Computed values

r²SCAN+rVV10 predicts that the reaction Zn-O-H* + Zr(NMe2)4 → Zn-O-Zr(NMe2)3* + HNMe2 (next cycle's ligand exchange; following O-H* + ZnMe2 → O-ZnMe* + CH4 and then O-ZnMe* + H2O → O-Zn(OH)* + CH4; the grafted Zn is bonded to one O and one OH of the surface) on α-cristobalite SiO2(101) with 4.9 single silanols per nm² (1.63 nm² cell) has a position of the slab's highest filled level on the vacuum scale following the reaction and release of any volatile product of -5.13 eV, a slab LUMO energy relative to vacuum after the reaction step (any gaseous product removed) of -0.98 eV and a Δμ⊥ per cell after the step vs. the surface before it (positive outward, any gas product removed) of 0.86 e Å.